Computed values

Crystal  Symmetry  System  Theory  Remark  Result
TiMo  Pmmn  (100) surface, 4.4 Å film  HISS  -  work function 4.56 eV
monoclinic Zr8C3N2  C2/m, monoclinic  -  GGA-PBEsol  -  volume 15.2 Å³ per atom
ZrAgAl  P-6m2  (11-20) surface, 9.0 Å film  HSE  -  work function 4.35 eV
orthorhombic GeSi2  Pmna, orthorhombic  neutral Si monovacancy (next to 1 Ge and 3 Si), Si-rich limit, 24-atom supercell  MACE-MPA-0 (machine-learned potential)  -  formation energy 1.89 eV
tetragonal LiCaAs (0 0 1) surface  P4/nmm, tetragonal  film 13.7 angstroms in thickness  LAK  doubtful: it includes the strain energy of another functional's geometry  surface energy 0.60 J/m²
tetragonal Hf5Te4 (1 1 0) surface  I4/m, tetragonal  film 7.5 angstroms in thickness  GGA-PBEsol  -  work function 3.57 eV
Fe5Ir  P4/mmm  (101) surface, 10.7 Å film  HSE  doubtful: it includes the strain energy of another functional's geometry  surface energy 2.23 J/m²
Fe3Ni3Pt8In2  Fmm2  -  HSE  -  calculated band gap 0.00 eV
rhombohedral ZrTi3C3N  R3m, rhombohedral  neutral C monovacancy (site 1 of 3), periodic cell with 32 atoms  r²SCAN  -  mean outward shift of the defect site's first shell of neighbours 0.090 Å; largest shift of a host atom 0.106 Å
trigonal Mg4SiGeO8  P3m1, trigonal  -  DFT-LDA  -  hole mass (harmonic mean over directions) 3.579 m_e; energy of mixing from Mg2SiO4 and Mg2GeO4 in the P-3m1 structure 1.693 meV/atom
tetragonal Zn3S2Se  P-4m2, tetragonal  Te atom occupying a Se lattice site, substitution level 1/8  r²SCAN  -  substitution energy 0.91 eV
Ta5W4Pd  P4/mmm  (101) surface, 12.7 Å film  r²SCAN  -  density of states within about 0.2 eV of the Fermi level 0.757 states/eV per atom
monoclinic CsAg3Se2 (1 0 0) surface  C2/m, monoclinic  film 22.8 angstroms in thickness  HSE  -  mean distance to the nearest neighbour 2.809 Å; distance between the film's outermost nuclei 21.43 Å; shortest distance between two atoms 2.537 Å
cubic TaMn2Ga  Fm-3m, cubic  -  r²SCAN  -  density of states within about 0.4 eV of the Fermi level 0.578 states/eV per atom; spin polarisation near the Fermi level -1.91 %; largest spin moment on one atom 3.169 μB
BaMgAsF  -  (100)-oriented film, approximately 11 Å thick, indexed in the ordered unit cell, with Bi on the outermost As sites  HLE16  -  electron affinity 2.77 eV
Heusler NbCo2Al  -  In atom occupying a Nb lattice site, substitution level 1/8  r²SCAN  -  density of states within about 0.4 eV of the Fermi level 0.291 states/eV per atom; spin polarisation near the Fermi level 76.02 %; net spin moment of the cell 14 μB; largest spin moment on one atom 1.169 μB